Computed values

MoRe3Al2 (space group P4mm) | r²SCAN | magnetic moment 0.00 Bohr magnetons per atom
Ti4Ge2N3 (space group Cmce) | r²SCAN | magnetic moment 0.00 Bohr magnetons per atom
KNb2CS2 (space group P-3m1) | r²SCAN | formation energy -1.11 eV per atom
InHf3N5 (space group Cmcm) | r²SCAN | formation energy -1.40 eV per atom
RhBi2 (space group P31m) | PBEsol | formation energy -0.17 eV per atom
VO[BO2F(OH)] (space group P212121), (110) facet | r2SCAN+U+rVV10 | surface energy σ 0.41 J/m²
(NH4)3KSn4F12 (space group R3), (10-10) facet | r²SCAN | surface energy σ 0.13 J/m²
Sm2MgSi2 (space group P4/mbm) | r²SCAN (remark: 4f moments left out) | magnetic moment 0.00 Bohr magnetons per atom